Simulation summary

compound & case & method & shortest intracluster Ru–Ru distance [Å] & shortest adsorbate–Te(surface) distance [Å] & q$_{B}$(cluster) [e] & net Hirshfeld spin moment of the cluster [Bohr magnetons] & E$_{adh}$ (vs. isolated cluster at its as-adsorbed geometry, positive if bound) [eV] \\
\hline
Ru_3 cluster supported on a MoTe$_{2}$ monolayer & most stable three-dimensional or standing geometry & r2SCAN+rVV10 & 2.37 & 2.44 & -0.19 & 3.4 & 4.02 \\